First-principles data

DFT (LDA) predicts that KZrF₅ (Immm, orthorhombic) (remark: doubtful) has a hole mass (harmonic mean over directions) of 8.751 m_e. DFT-PBEsol gives CdInAlSe4 (I-4) a hole mass (harmonic mean over directions) of 0.300 m_e, a shear modulus (Hill average) of 16.55 GPa, a Young's modulus (Hill average) of 42.39 GPa, an elastic constant C11 of 46.75 GPa and an elastic constant C12 of 20.66 GPa.